First-principles data

a-InZnO (In:Zn = 2:1), In atom (bonded to 5 O and 1 H; to 6 O without the defect; 2.11 Å from the defect) at an O vacancy holding one H (charge +1; as H on metal; the missing O was bonded to 3 In and 1 Zn; nearest metals In at 2.1 Å, In at 2.2 Å, In at 2.5 Å, Zn at 2.7 Å and In at 3.6 Å); LAK on r²SCAN geometries (remark: such values missed their lab check, which had only other elements; a learned potential made the glass; includes a lasting rearrangement of the glass); quadrupole coupling C_Q of ¹¹⁵In 165 MHz
a-InGaZnO (In:Ga:Zn = 3:1:1), In atom (bonded to 5 O and 1 H; to 6 O without the defect; 2.01 Å from the defect) at an O vacancy holding one H (charge +1; as H on metal; the missing O was bonded to 3 In and 1 Zn; nearest metals In at 2.1 Å, In at 2.2 Å, Zn at 2.6 Å, In at 2.7 Å and Zn at 2.9 Å); r²SCAN (remark: such values missed their lab check, which had only other elements; a learned potential made the glass); quadrupole coupling C_Q of ¹¹⁵In -112 MHz; field-gradient asymmetry η 0.53
amorphous In-Ga-Zn oxide (In:Ga:Zn = 10:1:1), In atom (bonded to 5 O; 2.93 Å from the defect) at interstitial H (charge -1; as a hydroxyl; nearest metals Ga at 2.5 Å, In at 2.7 Å, In at 2.9 Å, In at 2.9 Å and In at 2.9 Å); LAK on r²SCAN geometries (remark: such values missed their lab check, which had only other elements; a learned potential made the glass; metals trap two of the electrons, and in HSE06 such forms are almost never as stable as charge +1); quadrupole coupling C_Q of ¹¹⁵In 321 MHz
a-InZnO (In:Zn = 1:1), In atom (bonded to 4 O; to 5 O without the defect; 1.94 Å from the defect) at an O vacancy (charge +2; the missing O was bonded to 1 In and 3 Zn; nearest metals In at 1.9 Å, Zn at 2.2 Å, Zn at 2.6 Å, Zn at 3.0 Å and Zn at 3.3 Å); r²SCAN (remark: such values missed their lab check, which had only other elements; a learned potential made the glass; includes a lasting rearrangement of the glass); quadrupole coupling C_Q of ¹¹⁵In 337 MHz; field-gradient asymmetry η 0.61
a-InZnO (In:Zn = 5:1), In atom (bonded to 6 O; 2.99 Å from the defect) at interstitial H (charge -1; as a hydroxyl; nearest metals Zn at 2.4 Å, In at 2.6 Å, In at 2.9 Å, In at 3.0 Å and In at 3.0 Å); r²SCAN (remark: such values missed their lab check, which had only other elements; a learned potential made the glass; the structure isn't a minimum in HSE06; it may ionize in a larger cell; metals trap two of the electrons, and in HSE06 such forms are almost never as stable as charge +1; includes a lasting rearrangement of the glass); quadrupole coupling C_Q of ¹¹⁵In -130 MHz; field-gradient asymmetry η 0.30
a-InGaO (In:Ga = 3:1), In atom (bonded to 6 O at 2.12 to 2.39 Å), no defects, quench #5; r²SCAN (remark: such values missed their lab check, which had only other elements; a learned potential made the glass; the sign means little, as η is near 1); quadrupole coupling C_Q of ¹¹⁵In 198 MHz; field-gradient asymmetry η 0.94
a-InGaO (In:Ga = 2:1), In atom (bonded to 5 O; 3.01 Å from the defect) at an O vacancy (charge 0; the missing O was bonded to 2 In and 1 Ga; nearest metals Ga at 1.7 Å, In at 1.9 Å, In at 2.4 Å, In at 3.0 Å and Ga at 3.1 Å); LAK on r²SCAN geometries (remark: such values missed their lab check, which had only other elements; a learned potential made the glass; the sign means little, as η is near 1); quadrupole coupling C_Q of ¹¹⁵In -209 MHz
a-InGaZnO (In:Ga:Zn = 4:1:1), In atom (bonded to 6 O at 2.08 to 2.27 Å), no defects, quench #6; HSE06 on r²SCAN geometries (remark: such values missed their lab check, which had only other elements; a learned potential made the glass); quadrupole coupling C_Q of ¹¹⁵In -131 MHz
a-InGaO (In:Ga = 1:1), In atom (bonded to 6 O at 2.05 to 2.57 Å), no defects, quench #8; r²SCAN (remark: such values missed their lab check, which had only other elements; a learned potential made the glass); quadrupole coupling C_Q of ¹¹⁵In 286 MHz; field-gradient asymmetry η 0.80
a-InGaZnO (In:Ga:Zn = 3:2:1), In atom (bonded to 5 O; to 6 O without the defect; 3.44 Å from the defect) at an O vacancy holding one H (charge -1; as H on metal; the missing O was bonded to 2 In and 2 Ga; nearest metals Ga at 1.7 Å, Ga at 1.9 Å, In at 2.9 Å, In at 3.4 Å and In at 3.4 Å); HSE06 on r²SCAN geometries (remark: such values missed their lab check, which had only other elements; a learned potential made the glass; it may ionize in a larger cell; metals trap two of the electrons, and in HSE06 such forms are almost never as stable as charge +1; includes a lasting rearrangement of the glass; the sign means little, as η is near 1); quadrupole coupling C_Q of ¹¹⁵In -300 MHz
In2O3 in the amorphous state, In atom (bonded to 6 O; 3.37 Å from the defect) at interstitial H (charge +1; as a hydroxyl; nearest metals In at 2.5 Å, In at 2.6 Å, In at 2.6 Å, In at 3.0 Å and In at 3.4 Å); LAK on r²SCAN geometries (remark: such values missed their lab check, which had only other elements; a learned potential made the glass; the sign means little, as η is near 1); quadrupole coupling C_Q of ¹¹⁵In 122 MHz
amorphous In-Zn oxide (In:Zn = 1:2), In atom (bonded to 6 O; 3.84 Å from the defect) at an O vacancy (charge 0; the missing O was bonded to 2 In and 1 Zn; nearest metals In at 1.6 Å, Zn at 1.6 Å, In at 2.1 Å, Zn at 2.9 Å and Zn at 3.2 Å); LAK on r²SCAN geometries (remark: such values missed their lab check, which had only other elements; a learned potential made the glass; the sign means little, as η is near 1); quadrupole coupling C_Q of ¹¹⁵In 175 MHz
a-InGaZnO (In:Ga:Zn = 2:3:1), In atom (bonded to 4 O and 2 H; to 6 O without the defect; 1.91 Å from the defect) at an O vacancy holding two H (charge 0; as two H on metals; the missing O was bonded to 1 In and 2 Ga; nearest metals Ga at 2.0 Å, In at 2.1 Å, Ga at 2.5 Å, In at 3.0 Å and Ga at 3.4 Å); r²SCAN (remark: such values missed their lab check, which had only other elements; a learned potential made the glass); quadrupole coupling C_Q of ¹¹⁵In 349 MHz; field-gradient asymmetry η 0.74
a-InGaZnO (In:Ga:Zn = 3:1:2), In atom (with a share of the trapped electrons; neighbours O at 2.12, 2.22 and 2.26 Å; nearest metal Zn at 3.05 Å; 1.47 Å from the defect) at an O vacancy with one H 2.8 Å away (charge -1; as H on metal; the missing O was bonded to 2 In, 1 Ga and 1 Zn; the metals nearest to the vacant site are In at 1.5 Å, In at 2.1 Å, Zn at 2.2 Å, Ga at 2.2 Å and Ga at 3.4 Å); r²SCAN (remark: such values missed their lab check, which had only other elements; a learned potential made the glass; metals trap two of the electrons, and in HSE06 such forms are almost never as stable as charge +1); quadrupole coupling C_Q of ¹¹⁵In -295 MHz; field-gradient asymmetry η 0.50
a-InGaZnO (In:Ga:Zn = 1:4:1), In atom (bonded to 6 O; 2.78 Å from the defect) at interstitial H (charge +1; as a hydroxyl; nearest metals Ga at 2.4 Å, In at 2.8 Å, Ga at 2.8 Å, Ga at 3.0 Å and In at 3.1 Å); r²SCAN (remark: such values missed their lab check, which had only other elements; a learned potential made the glass); quadrupole coupling C_Q of ¹¹⁵In 219 MHz; field-gradient asymmetry η 0.46
a-InGaZnO (In:Ga:Zn = 2:1:1), In atom (bonded to 5 O; 3.45 Å from the defect) at an O vacancy holding two H (charge 0; as two H on metals; the missing O was bonded to 3 In; nearest metals In at 1.9 Å, In at 2.1 Å, In at 2.3 Å, In at 3.1 Å and Ga at 3.4 Å); LAK on r²SCAN geometries (remark: such values missed their lab check, which had only other elements; a learned potential made the glass); quadrupole coupling C_Q of ¹¹⁵In -204 MHz